When Be on Si's site next to Ge on Si's site in 4H-SiC [P63mc] (4H polytype, charge -1, spin 1/2, on the hexagonal site of Si and the hexagonal site of Si, about C1 symmetry, nucleus: C with 4 Si at 1.88 to 1.90 Å, 2.97 Å from the atom with the most spin, mean of 2 alike) is calculated with HSE06, the A_iso(¹³C) is 10.4 MHz, the dipolar part of the ¹³C hyperfine interaction, (A∥ − A_iso)/2 is 4.10 MHz, the Voronoi atomic spin population ρ is 0.036 electrons, the local s-channel spin population (PAW-sphere projection) is 0.002 electrons and the p-orbital spin population in the atom's PAW sphere is 0.021 electrons.
We ran HSE06 on the (C_i + Al_C) complex in diamond (C) (charge 0, spin 1/2, about C1 symmetry, nucleus: C with 3 C at 1.33 to 1.44 Å, part of the defect and with the most spin) and found that its A_iso(¹³C) is 90.2 MHz, its dipolar part of the ¹³C hyperfine interaction, (A∥ − A_iso)/2 is 80.4 MHz, its Voronoi atomic spin population ρ is 0.667 electrons, its local s-channel spin population (PAW-sphere projection) is 0.027 electrons and its p-orbital spin population in the atom's PAW sphere is 0.433 electrons.